Computed values

β-Si3N4(0001) with 6.0 OH and 6.0 NH per nm², carrying the product of O-H* + MoO2(acac)2 → O-MoO2(acac)* + Hacac, reaction MoO2(acac)* + H2 → MoHO2* + Hacac, 1.50 nm² cell by rev-vdW-DF2//r2SCAN+rVV10 (remark: not checked against measurements; the slab has a lower form) => activation barrier (from the adsorbed state) 1.23 eV, transition-state energy (relative to the separated reactants) 1.18 eV, reaction energy (from the separated reactants to the adsorbed products) 0.88 eV, reaction energy (from the separated reactants to the separated products) 1.70 eV, desorption energy of the gaseous product 0.82 eV
otherwise hydrogen-terminated Ge(001) 2x1 surface, reaction SiH3Cl(g) → SiH3* + Cl* (dissociative adsorption) at the two atoms of one dimer (bare Ge and bare Ge), 2.56 nm² cell by RPBE//r2SCAN+rVV10 (remark: r2SCAN+rVV10 missed its lab check on barriers) => activation barrier (from the adsorbed state) 0.51 eV, transition-state energy (relative to the separated reactants) 0.56 eV, reverse barrier 1.43 eV, overall barrier (largest rise from any state to a later one) 0.56 eV
bare GaN(10-10), etch step PF3(g) → F (on 1 Ga) + PF2 (on 1 Ga and 1 N) (PF3 breaking its P-F bond), 0.99 nm² cell by r2SCAN+rVV10 (remark: not checked against measurements; the path starts from an adduct; the saddle covers only a later part of the step) => activation barrier (from the adsorbed state) 0.02 eV, transition-state energy (relative to the separated reactants) -0.77 eV, overall barrier (largest rise from any state to a later one) 0.02 eV
methylated a-SiO2 (SiOCH model) with 2.8 Si-CH3 and 1.4 OH per nm², reaction O-[C3H9Si]* + Ru(acac)3 → O-Ru(acac)2* + [C3H9Si]acac (Ru(acac)3 = tris(acetylacetonato)ruthenium) at a full inhibitor layer of (dimethylamino)trimethylsilane (bound by SiMe3(NMe2) + H* → SiC3H9* + C2H7N; 0.7 per nm²), 1.45 nm² cell by optB88-vdW//r2SCAN+rVV10 (remark: not checked against measurements; a higher saddle may lie on the way; crowded by its periodic images; from a constrained structure, not a true saddle; one patch of a glass that a learned potential made; the slab may have a lower form) => activation barrier (from the adsorbed state) 2.90 eV
Cl-covered Si(001)-2×1, reaction GeH4(g) + Cl* → GeH3* + HCl(g) (exchange with a surface group; the two bonds swap partners) at a surface Si atom, 2.36 nm² cell by rev-vdW-DF2//r2SCAN+rVV10 (remark: not checked against measurements) => activation barrier (from the adsorbed state) 1.72 eV, transition-state energy (relative to the separated reactants) 1.59 eV, reverse barrier (from the adsorbed products) 0.99 eV
Si0.5Ge0.5(100)-(2×1), with one F on each dimer atom, etch step (*Si)2(*SiF)GeF → the surface without it + GeF2(g) (GeF2 leaving, with its neighbour's F), at a site where one Ge atom starts bonded to F at 1.74, Si at 2.40, Si at 2.41, Si at 2.46 Å, 1.22 nm² cell by RPBE//r2SCAN+rVV10 (remark: r2SCAN+rVV10 missed its lab check on barriers; for the first to leave a perfect terrace; one random arrangement of the alloy; the products lie above the transition state; the saddle covers only part of the step) => activation barrier 1.83 eV
amorphous Al2O3 with 7.2 OH per nm², reaction O-H* + HfCpCl3 → O-Hf(C5H5)Cl2* + HCl (HfCpCl3 = trichloro(cyclopentadienyl)hafnium), 1.11 nm² cell by rev-vdW-DF2//r2SCAN+rVV10 (remark: r2SCAN+rVV10 missed its lab check on barriers; a higher saddle may lie on the way; a lower path may exist; includes a surface proton's move; one patch of a glass that a learned potential made; other bonds change too; the slab has a lower form) => activation barrier (from the adsorbed state) 0.81 eV
otherwise H-covered 4H-SiC(0001) with bilayer steps, reaction C3H8(g) → CH(CH3)2* + H* (dissociative adsorption; CH(CH3)2 goes to the Si atom and H to the C atom) at an atom of a step's edge and a top atom bonded to it (bare C and bare Si), 2.62 nm² cell by ωB97M-V//r2SCAN+rVV10 (remark: r2SCAN+rVV10 missed its lab check on barriers) => activation barrier (from the adsorbed state) 1.27 eV, transition-state energy (relative to the separated reactants) 0.82 eV, reverse barrier 3.69 eV, overall barrier (largest rise from any state to a later one) 1.27 eV
a-HfO2 slab with 6.7 surface OH per nm², reaction C4H7O2* + H* → C3H8 + CO2* at a full inhibitor layer of butanoic acid (bound by nPrCOOH + OH* → C4H7O2* + H2O; 5.0 per nm²), 1.19 nm² cell by optB88-vdW//r2SCAN+rVV10 (remark: r2SCAN+rVV10 missed its lab check on layers' densities and losses; one patch of a glass that a learned potential made) => activation barrier 2.90 eV
Ru(0001) with 1.0 O per nm² on its terrace, etch step *RuO + *O → RuO2(g) (the Ru is an adatom, and takes O from the terrace), 1.01 nm² cell by r2SCAN+rVV10 (remark: not checked against measurements; a higher saddle may lie on the way; a structure isn't fully relaxed; the saddle may be that of another motion) => activation barrier 0.54 eV, reverse barrier (from the adsorbed products) 0.08 eV
Mo(110) with a terrace Br coverage of 3.6 nm⁻², etch step *MoBr2 + *Br → MoBr3(g) (the Mo is an adatom, and takes Br from the terrace), 1.12 nm² cell by rev-vdW-DF2//r2SCAN+rVV10 (remark: not checked against measurements; a higher saddle may lie on the way; a lower path may exist; other bonds change too) => activation barrier 0.85 eV, reverse barrier (from the adsorbed products) 0.39 eV
Si(001)-(2×1):H with one Sb atom immediately below the reaction site, which is itself not part of the H coverage, reaction Si2H6(g) → SiH3* + SiH3* (dissociative adsorption) at the two atoms of one dimer (bare Si and bare Si), 2.36 nm² cell by RPBE//r2SCAN+rVV10 (remark: r2SCAN+rVV10 missed its lab check on barriers; a lower path may exist) => activation barrier (from the adsorbed state) 1.13 eV, transition-state energy (relative to the separated reactants) 1.50 eV, reverse barrier 2.52 eV, overall barrier (largest rise from any state to a later one) 1.50 eV
TiN(111) covered by a complete O layer continuing the N sublattice, with H on one third of the O atoms, reaction O-H* + MoOF4 → O-MoF4(OH)*, 0.93 nm² cell by RPBE//r2SCAN+rVV10 (remark: r2SCAN+rVV10 missed its lab check on barriers; crowded by its periodic images; the adsorbed molecule is an ion) => activation barrier (from the adsorbed state) 0.67 eV
hydroxylated wurtzite ZnO(0001), with 5.6 bridging OH per nm², reaction O-H* + AlCl3 → O-AlCl2* + HCl (first ligand exchange), 1.08 nm² cell by RPBE//r2SCAN+rVV10 (remark: r2SCAN+rVV10 missed its lab check on barriers; the polar slab has an unscreened field) => activation barrier (from an intermediate) 2.08 eV, transition-state energy (relative to the separated reactants) -0.81 eV, reverse barrier (from an intermediate) 1.55 eV